compound; symmetry; case; method; result
IrNiScTi(110) slab; F-43m, #216; 4.4 Å slab; r²SCAN; DOS near EF (about ±0.2 eV) 0.931 states/eV per atom
ordered In0.6Ga0.4P0.4As0.6(010) slab; Cm, #8; 8.2 Å slab; HSE; electron affinity χ 3.67 eV
Mo8Ti; I4/mmm, #139; -; GGA-PBEsol; DOS near EF (about ±0.4 eV) 0.588 states/eV per atom
SnGe4SiN8; I-4; In substituting for Ge, 1 in 8; TASK; "calculated max. energy gap near EF 1.967 eV; calculated E_LUMO − E_HOMO 0.343 eV"